DFT results

Calculations on ordered WGe0.25Si1.75 [Pm] with PBE yield a heat of formation of -0.27 eV/atom.